First-principles data

MnFePtNi5 (Amm2) (under uniaxial strain of +3% in the [100] direction, other dimensions fixed) was studied in PBEsol, where its ⟨d_NN⟩ equals 2.477 Å, its minimum distance from Pt to its nearest neighbors equals 2.516 Å and its longest Pt–X distance (X = first-shell neighbor) equals 2.616 Å.

Within PBEsol, ScAlTa2O8 (P2) (keeping the LuAlTa2O8 lattice) is found to have a ⟨d_NN⟩ of 1.952 Å and a ⟨d⟩ from the Sc site to its 6 NNs of 2.118 Å.

ZrPdSi (Pnma) (biaxially strained by +4.5% in the (001) plane, cell otherwise fixed) was studied in r2SCAN, where its ⟨d_NN⟩ equals 2.649 Å, its minimum distance from Zr to its nearest neighbors equals 2.846 Å and its longest Zr–X distance (X = first-shell neighbor) equals 3.607 Å.

Co3Pd5 (P4/mmm) (biaxially strained by +3% in the (001) plane, cell otherwise fixed) was studied in PBEsol, where its ⟨d_NN⟩ equals 2.616 Å, its minimum distance from Pd to its nearest neighbors equals 2.603 Å and its longest Pd–X distance (X = first-shell neighbor) equals 2.852 Å.

Within HSE06+D3, La2SnBr2 (R-3m) (keeping the La2SnI2 lattice) is found to have a ⟨d_NN⟩ of 3.158 Å and a ⟨d⟩ from the Br site to its 3 NNs of 3.141 Å.

YSe (Fm-3m) (keeping the YS lattice) was studied in r2SCAN, where its ⟨d_NN⟩ equals 2.762 Å and its ⟨d⟩ from the Se site to its 6 NNs equals 2.762 Å.

MnAuLi (I4mm) (uud spin arrangement) was studied in PBEsol, where its ⟨d_NN⟩ equals 2.678 Å.

Within PBEsol, Pd3Sn (Fm-3m) (on the lattice of Li3Sn) is found to have a ⟨d_NN⟩ of 2.816 Å and a ⟨d⟩ from the Pd site to its 8 NNs of 2.816 Å.

FeGaO4 (I41md) (+1.6% biaxial strain in the (001) plane, other dimensions held) was studied in r2SCAN, where its ⟨d_NN⟩ equals 1.842 Å, its minimum distance from Ga to its nearest neighbors equals 1.960 Å and its longest Ga–X distance (X = first-shell neighbor) equals 1.966 Å.

Ta2O5 (C2/m) (biaxially strained by -2.25% in the (010) plane, cell otherwise fixed) was studied in HSE06, where its ⟨d_NN⟩ equals 1.862 Å, its minimum distance from Ta to its nearest neighbors equals 1.848 Å and its longest Ta–X distance (X = first-shell neighbor) equals 2.038 Å.

LaPtSn2Si (I4mm) (keeping the LaPtGe2Si lattice) was studied in r2SCAN, where its ⟨d_NN⟩ equals 2.567 Å and its ⟨d⟩ from the Sn site to its 4 NNs equals 2.605 Å.

MgCdZn4Se6 (Cm) (keeping the MgCdZn4S6 lattice) was studied in HSE06, where its ⟨d_NN⟩ equals 2.377 Å and its ⟨d⟩ from the Se site to its 4 NNs equals 2.402 Å.

Within PBEsol, MoAu8 (I4/mmm) (keeping the MoIr8 lattice) is found to have a ⟨d_NN⟩ of 2.690 Å and a ⟨d⟩ from the Au site to its 12 NNs of 2.716 Å.

Within HSE06, InGa4AlAs6 (Pmm2) (keeping the InGa4AlP6 lattice) is found to have a ⟨d_NN⟩ of 2.384 Å and a ⟨d⟩ from the As site to its 4 NNs of 2.398 Å.

Within r2SCAN, Cd3N2 (C2/m) (keeping the Ca3N2 lattice) is found to have a ⟨d_NN⟩ of 2.261 Å and a mean radius of the first coordination shell around the cadmium site of 2.557 Å.

Within r2SCAN+D3(BJ), ZrTi2S3Se3 (Cm) (keeping the Hf2ZrS3Se3 lattice) is found to have a ⟨d_NN⟩ of 2.507 Å and a ⟨d⟩ from the Ti site to its 6 NNs of 2.525 Å.